ZnPtPdCa<sub>2</sub> (Imm2) by r2SCAN -> width of hyperbolic range 0.00 eV, mean interband ε2 from 800 to 2500 nm 20
TiBiGeO<sub>6</sub> (P-31c) by r2SCAN -> width of hyperbolic range 0.09 eV, mean interband ε2 from 800 to 2500 nm 1.0
Pd<sub>3</sub>Y<sub>2</sub>Sr (P4/mmm) by r2SCAN -> width of hyperbolic range 0.00 eV, mean interband ε2 from 800 to 2500 nm 15
CrMo<sub>2</sub> (P-3m1) by r2SCAN -> width of hyperbolic range 0.00 eV, mean interband ε2 from 800 to 2500 nm 33
Ga<sub>6</sub>AgLa (P4/mmm) by r2SCAN -> width of hyperbolic range 0.00 eV, mean interband ε2 from 800 to 2500 nm 54
PdNb<sub>2</sub> (Fmmm) by r2SCAN -> width of hyperbolic range 0.00 eV, mean interband ε2 from 800 to 2500 nm 47
In<sub>4</sub>AuMg<sub>5</sub> (P4/mmm) by r2SCAN -> width of hyperbolic range 0.00 eV, mean interband ε2 from 800 to 2500 nm 34
InCuPd<sub>2</sub>Sc<sub>4</sub> (R-3m) by r2SCAN -> width of hyperbolic range 0.00 eV, mean interband ε2 from 800 to 2500 nm 28